DFT results

When a pair made of a N substitutional on O and a N substitutional on O in ZnGaInO4 (P2/m) (chemically ordered cations, lowest-energy relaxed structure in each charge state) is calculated with DD-r²SCAN (remark: not checked against measurements), the relaxation volume (charge +1, Fermi level at the valence band top) is 4.3 Å³ and the relaxation volume (charge +1, Fermi level at the conduction band bottom) is 8.0 Å³. We ran RPBE//r²SCAN+rVV10 on the reaction MoO2Cl2 → MoO2Cl* + Cl* on NiAl (110), bare (0.92 nm² periodic slab model) (remark: r2SCAN+rVV10 missed its lab check on barriers; a higher saddle may lie on the way; a structure isn't fully relaxed) and found that its activation barrier (from the adsorbed state) is 0.07 eV. When a C atom (in C3H9Si; bonded to 3 H and Si; one of 3 alike) of the adsorbed product of the step SiMe3Cl → SiMe3* + Cl* on clean m-HfO2(-111) (adsorbate coverage of 0.76 per nm²) is calculated with r²SCAN on r²SCAN+rVV10 geometries (remark: the product may have lower forms), the Bader charge of C (ground state) is -0.78 e, the Bader charge of C (with the core hole, counting its charge) is -1.44 e, the adsorbate's gain of Bader electrons with the core hole (which overstates the charge transfer) is 0.12 and the range of the initial-state C 1s shifts over the like atoms (highest less lowest) is 0.35 eV. We ran r²SCAN+rVV10 on Pca2_1 HfO2:(La,Al) with 3.12% La and 3.12% Al on the cation sublattice and 1.56% charge-compensating V_O on the O sublattice (zero external stress, single Hf30LaAlO63 SQS cell, concerted ferroelectric switching by O migration across the cation layers via Pbcm) and found that its volume per cation site (at the transition state) is 32.51 Å³ and its calculated band gap (at the transition state) is 4.04 eV. When a C atom (in CH2O; bonded to 2 H and O, and to O of the surface) of reacted HCHO (turned into CH3O2 (with OH from the slab, on Si)) on silanol-terminated α-quartz SiO2(0001) slab (geminal SiOH: 9.7 nm⁻²) (adsorbate coverage of 0.70 per nm²) is calculated with PBEsol ΔSCF on r²SCAN+rVV10 geometries (remark: not checked against measurements; other products may be lower), the core-level C 1s binding-energy shift (relative to C bonded to 2 H and O in gaseous HCHO) is -0.86 eV. We ran DFT-r2SCAN on an O self-interstitial in ZnO (0 charge state, slightly distorted from Cs to C1 symmetry) and found that its bond length O-O (at the defect) is 1.468 Å and its net spin moment is 0 μB. We ran scalar-relativistic r²SCAN on the K + Sn system (two neutral atoms in free space) (lowest electronic state obtained, classical binary collision, repulsive part of the potential only, tin on potassium at rest, incident energy in the lab frame) (remark: not checked against measurements) and found that its nuclear stopping cross section (at 404 eV) is 704 eV Å², its nuclear stopping cross section (at 1211 eV) is 1230 eV Å², its nuclear stopping cross section (at 4036 eV) is 2110 eV Å² and its nuclear stopping cross section (at 12109 eV) is 3120 eV Å². We ran DFT-r2SCAN on an O atom (bonded to 3 Ga and 1 Zn; to 2 Ga and 1 Zn without the defect; 2.48 Å from the defect) at an O vacancy holding two H (charge 0; as two H on metals; the missing O was bonded to 1 In, 1 Ga and 2 Zn; nearest metals In at 1.9 Å, Ga at 2.0 Å, Zn at 2.1 Å, Zn at 2.2 Å and Zn at 3.6 Å) in amorphous In-Ga-Zn-O (In:Ga:Zn = 2:1:1) (remark: such values missed their lab check; a learned potential made the glass) and found that its quadrupole coupling C_Q of ¹⁷O is 3.81 MHz and its field-gradient asymmetry η is 0.55. We ran DFT-r2SCAN on an O atom (bonded to 1 In, 1 Ga and 1 Zn; 3.50 Å from the defect) at an O vacancy (charge 0; the missing O was bonded to 2 In and 2 Zn; nearest metals In at 2.0 Å, In at 2.2 Å, Zn at 2.6 Å, Zn at 3.1 Å and In at 3.7 Å) in amorphous In-Ga-Zn oxide (In:Ga:Zn = 2:1:2) (remark: not checked against measurements; a learned potential made the glass; it may ionize in a larger cell; with the core hole its sign may differ) and found that its initial-state O 1s binding-energy shift (relative to its element's mean in the defect-free film) is -0.01 eV and its initial-state O 1s binding-energy shift (relative to the same atom without the defect) is 0.18 eV. We ran rev-vdW-DF2 on the formation of Al(CH3CH(CH2)CH3)2* and I* from Al(CH3CH(CH2)CH3)2I* on the Al3Ta(110) slab terminated by Al atoms (remark: a lower path, on which other bonds change too, may exist) and found that its Al-I distance in the transition state (breaking bond) is 4.53 Å, its magnitude of the transition state's imaginary frequency (rigid slab) is 40 cm-1, its net Bader charge on the adsorbate in the transition state is -0.65 e and its zero-point correction to the forward barrier is -0.03 eV. When a Ga atom (bonded to 4 O at 1.80 to 1.87 Å) in amorphous In-Ga-Zn-O (In:Ga:Zn = 1:2:1) (defect-free, melt-quenched sample 4) is calculated with LAK on r²SCAN geometries (remark: such values missed their lab check; a learned potential made the glass), the quadrupole coupling C_Q of ⁷¹Ga is 11.7 MHz. We ran DFT-r2SCAN on one impact of a neutral 8 eV He atom on pristine tungsten (100) surface (incident along the normal, on a line that passes 1.87 Å from W at the top and 1.94 Å from W at the top, slab at 0 K, at the moment of the greatest force on the projectile) (remark: not checked against measurements; one trajectory, not a mean) and found that its potential energy (relative to the slab at rest and the projectile far away) is 7.55 eV.